crystal; system; theory; remark; highest filled level relative to the polar Pca21 phase's (aligned at the anions) [eV]; lowest empty level relative to the polar Pca21 phase's (aligned at the anions) [eV]
(Gd, Ga)-codoped ZrO2 in the antipolar Pbca structure (6.25% and 6.25% cation substitution, respectively, with compensating vacancies at 3.12% of O sites); unstressed, disorder represented by a single Zr28Gd2Ga2O62 quasirandom cell; HSE06 on r²SCAN+rVV10 geometries; "not checked against measurements; 4f levels left out"; 0.04; 0.14
monoclinic (P21/c) Hf0.5Zr0.5O2 with Gd on 6.25% of the cation sites, Ga on 6.25% of the cation sites and compensating vacancies on 3.12% of the O sites; stress-free, one quasi-random Hf14Zr14Gd2Ga2O62 cell; HSE06 on r²SCAN+rVV10 geometries; "not checked against measurements; 4f levels left out"; -0.04; 0.14
12.5 cat.% Ce-doped tetragonal ZrO2 (P42/nmc), dopants filling adjacent cation planes in turn normal to the polar-phase b axis; Zr28Ce4O64 supercell, cell shape and volume relaxed to zero stress; HSE06 on r²SCAN+rVV10 geometries; not checked against measurements; -0.17; 0.06
monoclinic (P21/c) ZrO2; stress-free; HSE06 on r²SCAN+rVV10 geometries; not checked against measurements; 0.00; -0.29
tetragonal (P42/nmc) Hf0.5Zr0.5O2 with Gd on 3.12% of the cation sites, Ga on 3.12% of the cation sites and compensating vacancies on 1.56% of the O sites; stress-free, one quasi-random Hf15Zr15GdGaO63 cell; HSE06 on r²SCAN+rVV10 geometries; "not checked against measurements; 4f levels left out"; -0.13; 0.45
m-ZrO2 (space group P21/c) with substitutional Al at 6.25% and Gd at 6.25% of cation sites plus charge-compensating vacancies at 3.12% of O sites; unstressed, disorder represented by a single Zr28Al2Gd2O62 quasirandom cell; HSE06 on r²SCAN+rVV10 geometries; "not checked against measurements; a more distorted form of the stress-free polar phase is lower; 4f levels left out"; -0.01; 0.09
Nb,N-codoped monoclinic ZrO2 (P21/c) with Nb on 12.5% of cation sites and N on 6.25% of anion sites; unstressed, disorder represented by a single Zr28Nb4O60N4 quasirandom cell; HSE06 on r²SCAN+rVV10 geometries; not checked against measurements; -0.10; 0.04
Ce:ZrO2 in the antipolar Pbca phase, 3.12 cation% Ce; unstressed, disorder represented by a single Zr31CeO64 quasirandom cell; HSE06 on r²SCAN+rVV10 geometries; not checked against measurements; -0.13; -0.01
O-deficient t-Hf0.25Zr0.75O2 (P42/nmc) with 1.56% of O sites vacant and uncompensated; unstressed, disorder represented by a single Zr24Hf8O63 quasirandom cell; HSE06 on r²SCAN+rVV10 geometries; not checked against measurements; 0.22; 0.12
vacancy-compensated Co-doped HfO2 (monoclinic, P21/c) with 6.25% Co on cation sites and 3.12% vacancies on O sites; unstressed, disorder represented by a single Hf30Co2O62 quasirandom cell; HSE06 on r²SCAN+rVV10 geometries; not checked against measurements; 0.04; 0.19
monoclinic (P21/c) HfO2 with Sc on 6.25% of the cation sites and Ta on 6.25% of the cation sites; stress-free, one quasi-random Hf28Sc2Ta2O64 cell; HSE06 on r²SCAN+rVV10 geometries; not checked against measurements; 0.04; -0.12
tetragonal (P42/nmc) HfO2 with Lu on 12.5% of the cation sites and Ta on 12.5% of the cation sites; stress-free, one quasi-random Hf24Lu4Ta4O64 cell; HSE06 on r²SCAN+rVV10 geometries; not checked against measurements; -0.10; 0.08
nonpolar orthorhombic Pbcn polymorph of Hf0.5Zr0.5O2; unstressed, disorder represented by a single Hf16Zr16O64 quasirandom cell; HSE06 on r²SCAN+rVV10 geometries; not checked against measurements; -0.43; 0.15
nonpolar orthorhombic Pbcn polymorph of Hf0.5Zr0.5O2 at cation fractions of 6.25% Sc and 6.25% Ta; unstressed, disorder represented by a single Hf14Zr14Sc2Ta2O64 quasirandom cell; HSE06 on r²SCAN+rVV10 geometries; not checked against measurements; -0.39; 0.10
vacancy-compensated B-doped HfO2 (monoclinic, P21/c) with 12.5% B on cation sites and 3.12% vacancies on O sites; unstressed, disorder represented by a single Hf28B4O62 quasirandom cell; HSE06 on r²SCAN+rVV10 geometries; not checked against measurements; -0.25; -0.10
Si:Hf0.5Zr0.5O2 in the antipolar Pbca phase, 3.12 cation% Si; unstressed, disorder represented by a single Zr16Hf15SiO64 quasirandom cell; HSE06 on r²SCAN+rVV10 geometries; not checked against measurements; 0.03; -0.19
Hf0.25Zr0.75O2 in the antipolar orthorhombic Pbca structure with a non-compensated O vacancy content of 3.12% (per O site); unstressed, disorder represented by a single Zr24Hf8O62 quasirandom cell; HSE06 on r²SCAN+rVV10 geometries; not checked against measurements; -0.07; -0.02
nonpolar orthorhombic Pbcn polymorph of HfO2 at cation fractions of 6.25% Ca and 6.25% Mo; unstressed, disorder represented by a single Hf28Ca2Mo2O64 quasirandom cell; HSE06 on r²SCAN+rVV10 geometries; not checked against measurements; -0.27; 0.15
vacancy-compensated Ga-doped Hf0.5Zr0.5O2 (monoclinic, P21/c) with 18.8% Ga on cation sites and 4.69% vacancies on O sites; unstressed, disorder represented by a single Hf13Zr13Ga6O61 quasirandom cell; HSE06 on r²SCAN+rVV10 geometries; not checked against measurements; 0.03; 0.04
monoclinic (P21/c) ZrO2 with Lu on 3.12% of the cation sites and Ta on 3.12% of the cation sites; stress-free, one quasi-random Zr30LuTaO64 cell; HSE06 on r²SCAN+rVV10 geometries; not checked against measurements; -0.01; -0.13
co-substituted antipolar Pbca-HfO2 with La at a cation fraction of 6.25% and F at an anion fraction of 3.12%; unstressed, disorder represented by a single Hf30La2O62F2 quasirandom cell; HSE06 on r²SCAN+rVV10 geometries; not checked against measurements; -0.01; -0.20
m-Hf0.5Zr0.5O2 (space group P21/c) with substitutional Al at 6.25% and Ga at 6.25% of cation sites plus charge-compensating vacancies at 3.12% of O sites; unstressed, disorder represented by a single Hf14Zr14Al2Ga2O62 quasirandom cell; HSE06 on r²SCAN+rVV10 geometries; "not checked against measurements; the polar phase is strongly distorted"; 0.04; -0.11
antipolar Pbca-Hf0.5Zr0.5O2 with 3.12% of the host cations replaced by indium and 3.12% by tantalum; unstressed, disorder represented by a single Hf15Zr15InTaO64 quasirandom cell; HSE06 on r²SCAN+rVV10 geometries; not checked against measurements; -0.12; -0.11
non-polar orthorhombic (Pbcn) HfO2 with Zr on 50% of the cation sites, with the dopants filling adjacent cation planes in turn, normal to the polar phase's a axis; stress-free, Hf16Zr16O64 cell; HSE06 on r²SCAN+rVV10 geometries; not checked against measurements; -0.43; 0.12
vacancy-compensated In-doped ZrO2 (monoclinic, P21/c) with 6.25% In on cation sites and 1.56% vacancies on O sites; unstressed, disorder represented by a single Zr30In2O63 quasirandom cell; HSE06 on r²SCAN+rVV10 geometries; not checked against measurements; 0.00; -0.07
Sn:Hf0.5Zr0.5O2, monoclinic P21/c, with Sn on 6.25% of cation sites and uncompensated V_O on 3.12% of O sites; unstressed, disorder represented by a single Hf15Zr15Sn2O62 quasirandom cell; HSE06 on r²SCAN+rVV10 geometries; not checked against measurements; -0.17; 0.16
tetragonal (P42/nmc) Hf0.5Zr0.5O2 with In on 12.5% of the cation sites and Nb on 12.5% of the cation sites; stress-free, one quasi-random Hf12Zr12In4Nb4O64 cell; HSE06 on r²SCAN+rVV10 geometries; not checked against measurements; -0.12; 0.09
Te-doped monoclinic ZrO2 (P21/c) with 12.5% of cation sites substituted; unstressed, disorder represented by a single Zr28Te4O64 quasirandom cell; HSE06 on r²SCAN+rVV10 geometries; not checked against measurements; 0.11; -0.18
vacancy-compensated Gd-doped ZrO2 (monoclinic, P21/c) with 6.25% Gd on cation sites and 1.56% vacancies on O sites; unstressed, disorder represented by a single Zr30Gd2O63 quasirandom cell; HSE06 on r²SCAN+rVV10 geometries; "not checked against measurements; 4f levels left out"; 0.01; 0.15
Sc:HfO2 in the non-polar Pbcn phase, with Sc on 6.25% of cation sites and compensating V_O on 1.56% of O sites; unstressed, disorder represented by a single Hf30Sc2O63 quasirandom cell; HSE06 on r²SCAN+rVV10 geometries; not checked against measurements; -0.39; -0.11
12.5 cat.% Al + 6.25 cat.% Ti co-doped tetragonal ZrO2 (P42/nmc) with compensating O vacancies on 3.12% of O sites; unstressed, disorder represented by a single Zr26Al4Ti2O62 quasirandom cell; HSE06 on r²SCAN+rVV10 geometries; not checked against measurements; -0.16; 0.21
Si:ZrO2 in the antipolar Pbca phase, 3.12 cation% Si; unstressed, disorder represented by a single Zr31SiO64 quasirandom cell; HSE06 on r²SCAN+rVV10 geometries; not checked against measurements; 0.06; -0.27